DFT results

crystal	space group	case	theory	remark	result
vapor-phase conversion of RuF₅ and Si₂H₆ into RuHF₄ and SiH₃SiH₂F by exchange of ligands	-	-	ωB97M-V//ωB97X-D3(BJ)	not checked against measurements	heat of reaction ΔH at 298 K -211.0 kJ mol⁻¹; Gibbs free energy of reaction at 100 °C and 1 bar -217.8 kJ mol⁻¹; Gibbs free energy of reaction at 200 °C and 1 bar -219.3 kJ mol⁻¹; Gibbs free energy of reaction at 300 °C and 1 bar -220.7 kJ mol⁻¹; Gibbs free energy of reaction at 400 °C and 1 bar -222.1 kJ mol⁻¹
Ti_6 on fully CH₃-terminated Si(111) (one CH₃ on each top Si atom)	-	lowest-energy non-flat-lying structure	r2SCAN+rVV10	may include a change of the surface itself	r_min(Ti-Ti) within the cluster 2.40 Å; shortest bond length to surface H 2.11 Å; net Bader charge of the cluster 0.55 e; net spin magnetization of the cluster by Hirshfeld partitioning 3.9 μ_B; cluster–substrate binding energy excluding the relaxation of the detached cluster (positive = bound) 1.25 eV
a-In–Ga–Zn–O with cation ratio In:Ga:Zn = 3:1:1	-	O atom (neighbours Ga at 1.84 Å (which has 5 O), Zn at 1.97 Å (5 O), In at 2.17 Å (6 O), In at 2.20 Å (4 O); 3.68 Å from the defect) at an O vacancy holding one H (charge -1; as H on metal; the missing O was bonded to 3 In; nearest metals In at 1.8 Å, In at 1.9 Å, In at 2.1 Å, Ga at 3.5 Å and In at 3.7 Å)	LAK ΔSCF on r2SCAN geometries	not checked against measurements; a learned potential made the glass; it may ionize in a larger cell; metals trap two of the electrons, and in HSE06 such forms are almost never as stable as charge +1; without the cell's charged background, about 0.2 eV higher per unit of positive charge	core-electron binding energy shift ΔCEBE of O 1s from the O mean in the defect-free film -0.16 eV
a single N adatom on Cu(100)	-	-	r2SCAN+rVV10 in VASP	this method missed its lab check on barriers	ΔE_hop, easy direction 1.732 eV
pristine iridium (111) substrate	-	C atom (bonded to 3 H and C) of intact adsorbed (1,3-cyclohexadiene)(methylcyclopentadienyl)iridium, areal coverage of 0.98 per square nanometer	r2SCAN+rVV10	partly dissociated, with a bond stretched by over 18%	distance from C to its nearest bonded H neighbour 1.09 Å; largest bond length d(C–H) 1.10 Å; C–C bond length 1.49 Å; height h above the top non-H atom of the adsorbate-free slab 3.0 Å
a-GaZnO (Ga:Zn = 1:5)	-	O atom (neighbours Zn at 1.88 Å (which has 2 O), Zn at 2.01 Å (3 O), Ga at 2.05 Å (5 O), Zn at 2.23 Å (4 O); 2.55 Å from the defect) at an O vacancy holding one H (charge 0; as H on metal; the missing O was bonded to 4 Zn; nearest metals Zn at 1.8 Å, Zn at 1.8 Å, Zn at 2.2 Å, Zn at 2.7 Å and Zn at 3.3 Å)	DFT-r2SCAN	not checked against measurements; a learned potential made the glass; it may ionize in a larger cell; this form is never the stable one in HSE06	isotropic hyperfine interaction constant of the ¹⁷O nucleus -57.1 MHz; oxygen-17 principal hyperfine parameter A of smallest magnitude -45.6 MHz; intermediate-magnitude principal value of the ¹⁷O hyperfine tensor -45.8 MHz; principal ¹⁷O HFCC (largest in magnitude) -79.9 MHz
bare Mo(110) vs. amorphous Si₃N₄ (4.3 nm⁻² NH₂, 4.3 nm⁻² NH)	-	initial uptake of MoCl5 after the inhibitor 2,2,6,6-tetramethyl-3,5-heptanedione (enol) (100 Pa; a layer with a one-molecule gap in each cell wherever it stays), precursor partial pressure 10 Pa	transition-state theory on r2SCAN+rVV10 (no better than guessing on published processes)	this method missed its lab check on sticking probabilities; first steps on ideal surfaces, not a film's selectivity; one patch of a glass that a learned potential made; the slab has a lower form; this approach missed its lab check on selectivity; uptake on Mo(110) may be too high; uptake on Si3N4 may be too high	base-10 logarithm of the uptake rate on Mo(110) relative to Si₃N₄ at 250 °C 0.0; base-10 logarithm of the uptake rate on Mo(110) relative to Si₃N₄ at 400 °C 0.1; base-10 logarithm of the uptake rate on Mo(110) relative to Si₃N₄ at 550 °C 0.5
gas-phase reaction Zn(NEt2)2 + H2S → Zn(NEt2)(SH) + HNEt2	-	-	ωB97M(2)//PBE0-D3(BJ)	not checked against measurements	heat of reaction at 298 K (ΔH, negative if exothermic) -69.4 kJ mol⁻¹
amorphous Ga₂O₃	-	Ga atom (bonded to 4 O; 3.03 Å from the defect) at interstitial H (charge -1; as H on metal; nearest metals Ga at 1.5 Å, Ga at 3.0 Å, Ga at 3.1 Å, Ga at 3.1 Å and Ga at 3.2 Å)	DFT-r2SCAN	such values missed their lab check; a learned potential made the glass; usually not the lowest form at this charge	C_Q(⁷¹Ga) -26.0 MHz; ηQ 0.70
neutral F atom interacting with a neutral Zr atom in vacuum	-	lowest-energy state found, zero impact parameter, as a function of c.m. collision energy	scalar-relativistic r2SCAN	not checked against measurements	minimum interatomic separation R_min in a collision at 300 eV 0.661 Å; minimum interatomic separation R_min in a collision at 1000 eV 0.4495 Å; minimum interatomic separation R_min in a collision at 3000 eV 0.2938 Å
a-In–Ga–Zn–O with cation ratio In:Ga:Zn = 4:1:1	-	O atom (neighbours Zn at 1.89 Å (which has 4 O), Zn at 1.96 Å (5 O), In at 1.98 Å (5 O); 2.5 Å from the defect) at an O vacancy holding one H (charge -1; as H on metal; the missing O was bonded to 4 In; nearest metals Ga at 1.7 Å, In at 1.7 Å, In at 1.8 Å, In at 3.2 Å and Zn at 3.6 Å)	HSE06 on r2SCAN geometries	such values missed their lab check; a learned potential made the glass; it may ionize in a larger cell; metals trap two of the electrons, and in HSE06 such forms are almost never as stable as charge +1	electric quadrupole coupling constant C_Q of the O-17 nucleus -5.00 MHz; ηQ 0.86
the gas-phase ligand exchange Si(CH3)4 + AlCl3 → SiCl(CH3)3 + Al(CH3)Cl2	-	-	r2SCAN-D4//ωB97X-D3(BJ)	not checked against measurements	heat of reaction ΔH at 298 K 25.6 kJ mol⁻¹
corundum (aluminum oxide)	-	germanium–carbon defect pair (Ge_Al–C_Al), charge +2, atom: C with 3 O at 1.30 Å, part of the defect	HSE06 ΔSCF on r2SCAN geometries	such values missed their lab check	C 1s core-level binding energy shift relative to substitutional C on the Al site in charge state +1 0.30 eV
Zr₆CoAs₂	#189	r²SCAN geometry	LAK + Boltzmann transport with a constant mean free path	not checked against measurements	orbital magnetoresistance with the field perpendicular to the current (three-axis average, field × mean free path = 100 T nm) 1.0 %; orbital magnetoresistance with the field perpendicular to the current (three-axis average, field × mean free path = 1000 T nm) 36 %; longitudinal Lorentz-force magnetoresistance Δρ/ρ0 (three-axis mean, B × mean free path = 100 T nm) 0.58 %; longitudinal Lorentz-force magnetoresistance Δρ/ρ0 (three-axis mean, B × mean free path = 1000 T nm) 20 %
a-In–Ga–Zn–O with cation ratio In:Ga:Zn = 2:3:1	-	O atom (neighbours In at 2.06 Å (which has 6 O), In at 2.09 Å (4 O), In at 2.12 Å (6 O); 3.33 Å from the defect) at an O vacancy holding one H (charge 0; as H on metal; the missing O was bonded to 2 In and 2 Ga; nearest metals In at 1.7 Å, Zn at 1.8 Å, Ga at 2.2 Å, Ga at 3.2 Å and Ga at 3.6 Å)	DFT-r2SCAN	not checked against measurements; a learned potential made the glass; it may ionize in a larger cell; this form is never the stable one in HSE06	isotropic hyperfine interaction constant of the ¹⁷O nucleus -55.0 MHz; oxygen-17 principal hyperfine parameter A of smallest magnitude -45.0 MHz; intermediate-magnitude principal value of the ¹⁷O hyperfine tensor -45.2 MHz; principal ¹⁷O HFCC (largest in magnitude) -74.8 MHz
(Mg, Zr)-codoped w-GaN with Mg on 12.5% and Zr on 12.5% of cation sites	-	zero stress, single Ga₃₆Mg₆Zr₆N₄₈ SQS, monodomain state	DFT-HSE06	not checked against measurements	piezoelectric tensor component e33 1.64 C m⁻²; piezoelectric tensor component e31 -0.53 C m⁻²; piezoelectric tensor component e15 -0.26 C m⁻²; effective thin-film piezoelectric coefficient e31,f -1.20 C m⁻²
Al8Mo3	C2/m	Al on Mo's site, site of multiplicity 2 and symmetry 2/m, cell with β = 101°	PBEsol + dilute-defect thermodynamics	not checked against measurements	Arrhenius formation energy at 300 °C at exact stoichiometry 2.90 eV; E_f^eff (300 °C, 0.2 at.% excess Al) 1.06 eV; E_f^eff (300 °C, 0.2 at.% excess Mo) 4.60 eV
an O vacancy in a stack of amorphous HfO2 and amorphous SiO2 between TiN(001) electrodes with 1.7 more O per nm²	-	4.1 Å from the electrode's outer plane at interface 2 (with the amorphous SiO2), in the amorphous SiO2, at a site bonded to 2 Si, 8.6×10¹³ per cm²	LAK	one site in one model	number of electrons the electrode gains from the defect, from Bader analysis 0.02
SiOCH, modeled as methylated amorphous SiO₂ with 2.8 Si-CH₃ and 1.4 OH per nm²	-	reaction O-H* + SnCl4 → O-SnCl3* + HCl, 1.45 nm² supercell, gas pressure 10 Pa	transition-state theory on rev-vdW-DF2//r2SCAN+rVV10	not checked against measurements; one patch of a glass that a learned potential made; the slab may have a lower form	Arrhenius activation energy for desorption of the gaseous product at 250 °C 0.21 eV; lg(k_des/s⁻¹) for gaseous product desorption, T = 250 °C 12.4
bare α-MoO3(010)	-	ligand transfer O* + Hhfac → O-H* + hfac*, which hands hfac to a top Mo atom (originally bonded to 6 O), 1.29 nm² cell	r2SCAN+rVV10	not checked against measurements; the slab may be too thin	binding energy of the reactant on the surface before reaction (negative if bound) -0.42 eV
a-In–Ga–Zn–O with cation ratio In:Ga:Zn = 1:1:4	-	O atom (neighbours Ga at 1.84 Å (which has 4 O), Zn at 1.91 Å (4 O), Zn at 1.94 Å (4 O)), melt-quench model no. 4, without defects, 1 eV smearing, energy calibration from the experimental ZnO peak position	r2SCAN with half a core hole	not checked against measurements; a learned potential made the glass	oxygen K-edge photoabsorption cross section at peak 1 of 2 1.46 Mb; O K-edge XAS peak cross-section (peak 2 of 2) 0.54 Mb
Cu2O(100) with 5.6 bridging OH per nm² (a model of copper's native oxide)	-	reaction [C5H7O2]* + MoCl5 → Cl* + [C5H7O2]MoCl4* at a full inhibitor layer of acetylacetone (enol) (bound by Hacac + OH* → C5H7O2* + H2O; 2.8 per nm²), less one molecule per cell,, 1.43 nm² cell	optB88-vdW//r2SCAN+rVV10	not checked against measurements; its electronic state is in doubt; other bonds change too	reaction energy from the separated reactants to the adsorbed products -1.20 eV
the reaction CH3* → CH2* + H* on Ru(0001) precovered with 6.9 CH3 per nm²	-	1.02 nm² cell	harmonic transition-state theory on optB88-vdW//rev-vdW-DF2	the same calculation in rev-vdW-DF2 missed its lab check on clean surfaces' barriers	log10(kf/s⁻¹) at 200 °C 6.6; log10(kf/s⁻¹) at 300 °C 7.7; log10(kf/s⁻¹) at 400 °C 8.5; log₁₀(k_−1/s⁻¹), reverse step, per site with θ = 1 for each reacting adsorbate, T = 300 °C 10.9
As₂Se₃ (arsenic selenide)	#12	nickel interstitial, chemical potentials referenced to the elemental phases	DFT-HSE06	a lower state may be missing; a hybrid suits this metal reservoir poorly; not checked against measurements	formation energy with the Fermi level at midgap -0.08 eV; defect charge state q (EF at midgap) 1 e; energy of formation for net charge +2 with the electron chemical potential at the VBM -0.99 eV; energy of formation for net charge +1 with the electron chemical potential at the VBM -0.59 eV; energy of formation for net charge 0 with the electron chemical potential at the VBM 0.27 eV
interstitial H near the interface of amorphous Al2O3 on amorphous SiO2	-	1.5 Å into the amorphous SiO2 from interface 2, bonded to 1 O at charge +1, bonded to 1 Al at charge -1	DFT-HSE06	one site in one model; a metastable level; the H stays a proton, with its electrons on the stack's own atoms; this method missed its lab check; includes rebonding	vertical trap level ET − EV(a-Al₂O₃) for charge 0 → +1 1.90 eV; E(q = +1, geometry of q = 0) − E(q = +1, relaxed geometry) 3.41 eV; 1D configuration coordinate offset ΔQ, charge states +1/0 7.7 amu^½ Å
CHCHCH adsorbate on Mo(110)	-	-	optB88-vdW//rev-vdW-DF2	the same calculation in rev-vdW-DF2 missed its lab check	formation energy with CH₄(g) and H₂(g) as reference states 1.84 eV
gas-phase dissociative electron attachment e⁻ + BMe2Cl → BMeCl⁻ + CH3	-	-	r2SCAN-D4//ωB97X-D3(BJ)	not checked against measurements	thermodynamic energy threshold E_thr at 0 K 3.76 eV
bare W(110)	-	ordered monolayer of the thiol C10H5F17S (R-SH → RS* + ½ H2, R = 1H,1H,2H,2H-perfluorodecyl), 3.54 molecules per nm², 1 per cell	BEEF-vdW on rev-vdW-DF2 geometries	this kind of calculation missed its lab check; such changes were mostly too negative	coating-induced work function change 0.05 eV
β-molybdenum monoboride	-	-	RPBE + Boltzmann transport	the same calculation in r2SCAN missed its lab check	a-axis phonon-limited resistivity at 373 K 23.2 μΩ·cm; phonon-limited electrical resistivity along b at 373 K 18.4 μΩ·cm; electron-phonon resistivity at 373 K along [001] 15.7 μΩ·cm; phonon-limited electrical resistivity at 373 K, averaged over directions 18.6 μΩ·cm
one B atom filling a single Ta vacancy 3.3 Å beneath the Si-terminated (10-12) facet of TaSi₂	-	relaxed B position: off-site	r2SCAN+rVV10 on rescaled rev-vdW-DF2 geometries	the same calculation in rev-vdW-DF2 missed its lab check on pure metals; metastable, as the impurity lies lower away from the site; reference state: metastable, as the impurity lies lower away from the site	energy change on moving the impurity to this site from an equivalent site 4.2 Å below the surface -1.02 eV
hydroxylated wurtzite ZnO(0001), with 5.6 bridging OH per nm²	-	surface Zn atom (bonded to 4 O; 1.3 Å below the adsorbate-free surface's top heavy atom; one of 2 alike) beside intact adsorbed EtOH, coverage 0.92 per nm²	HSE06 ΔSCF on r2SCAN+rVV10 geometries	the slab has an unscreened polarization field; the slab's own field lowers the top's lines by roughly 0.2 eV against the substrate's; at best metastable, as a reacted form is lower; a bond of the surface opens	zinc 2p3/2 core-electron binding energy shift (ΔCEBE) from the same level in the substrate 0.55 eV
gaseous CoMe(CO)3⁻	-	doublet, anion of: tricarbonyl(methyl)cobalt	ωB97X-D3(BJ)	-	Hirshfeld charge q(Co) -0.09 e; methyl ligand Hirshfeld charge q(Me) -0.35 e; lowest Hirshfeld charge on any carbonyl ligand -0.20 e; most positive Hirshfeld charge on a single CO ligand -0.15 e; Hirshfeld spin population ρ_spin(Co) 1.05; Hirshfeld spin on the Me ligand 0.03